DFT results

GaCd3In4Zr8 [I4/mmm, tetragonal], -1% strain applied along the [001] axis by PET-OMAD-S (machine-learned potential) => volume per atom 20.5 Å³ per atom
VKBr6 [F-43m, cubic] by r2SCAN => volume per atom 33.8 Å³ per atom
Pb3Mg2S3Se2 [Imm2, orthorhombic], +1% (001) biaxial strain by PBEsol => computed lowest direct band-gap energy E_dir 0.854 eV
Ru3V [P63/mmc, hexagonal] by r2SCAN => unit-cell parameter a 5.419 angstrom, cell length c 4.223 angstrom, crystallographic density Dx 10.95 g/cm^3, mean nearest-neighbour distance 2.612 angstrom, minimum first-shell coordination distance d_min of Ru 2.612 angstrom, maximum distance from Ru to its first-shell neighbors 2.756 angstrom
W3N [P6322, hexagonal] by r2SCAN-L => mean density of states in a window of roughly ±0.2 eV centred on EF 0.515 states/eV per atom
Sn4AlTl3 [Cmmm, orthorhombic] by MS-PBEl (remark: doubtful: it includes the strain energy of another functional's geometry) => enthalpy of formation 0.04 eV/atom
CoNi12Ag3 [P4/mmm] by HSE12s => computed electronic band gap 0.00 eV
fcc argon [Fm-3m, cubic], (111) biaxial strain, ε∥ = +1.6%, ε⊥ = 0 by rVV10 => conduction-band effective mass 0.54 m0 [observed: unstrained Ar (solid, Fm-3m): electron mass = 0.5 m_e (from Wannier series of Xe impurity, impurity exciton spectra)]